Computed values

fluorinated m-HfO2(-111) at a coverage of 18.3 F atoms nm⁻², C atom (bonded to O and W; one of 6 alike) of intact adsorbed W(CO)6, adsorbed at a surface density of 0.76 × 10¹⁴ per cm² | PBEsol ΔSCF on r2SCAN+rVV10 geometries (remark: its lab check passed, but had no case like this; the surface is metastable, as it has a lower form; a bond of the surface opens) | core-level C 1s binding energy (from the vacuum level of the adsorbate-free surface, calibrated to one measured line) 293.22 eV